Formula	Space group	Case	Method	Remark	Result
V2TaNbO8	C222	-	PBEsol	-	net magnetic moment 0.3 μB per atom
silica	-	(0001)-oriented film, around 7 angstroms thick, outermost oxygen swapped out for sulfur	PBE	-	mean distance to the nearest neighbour 1.677 Å; height between the outermost atoms 8.150 Å; distance from a replaced site to the nearest atom of the rest of the film 1.941 Å
ordered Sn₀.₅Ge₀.₅Se	R3m, #160	-	PBE	-	volume 26 Å³ per atom
Sn3S5Se	-	sheet	PBE	doubtful	ionization potential 6.7 eV
TlIn	R3̄m, #166	-	PBE	-	formation energy 0.0 eV per atom
Fe₃Ge(111) surface	Pm3̄m, #221	10.5 Å thin film	r²SCAN	-	net magnetic moment 1.9 μB per atom
CdHgZnTe₃	P3m1, #156	Ga_Cd, 1 out of 4	HSE06	doubtful	net spin moment of the cell 0.000 μB; largest spin moment on one atom 0.000 μB
ZrTiN(010) surface	Cmmm, #65	7.7 Å thin film	LDA	-	calculated band gap 0.0 eV
alpha-cristobalite GeO2	P41212	(001) surface, 7.3 Å film	SevenNet-l3i5+D3(BJ) (machine-learned potential)	-	surface energy 1.5 J/m²
ordered MnSe₀.₅Te₀.₅	P6̄m2, #187	-	PBEsol	doubtful: the average over energy may be far from the value at the Fermi level itself, and can even change the other way	density of states within about 0.4 eV of the Fermi level 0.357 states/eV per atom
rock salt hafnium carbide(110) surface	Fm3̄m, #225	8.2 Å thin film	PBE	-	calculated band gap 0.0 eV
Sn2SiGe3	Cm	(010) surface, 4.2 Å film, hydrogen-capped	PBEsol	-	surface energy relative to the bulk and H2 molecules 0.345 J/m²